AM05 gives BAl6As6Sb (space group R3m) (remark: doubtful: it includes the strain energy of another functional's geometry) a formation energy of -0.2 eV per atom.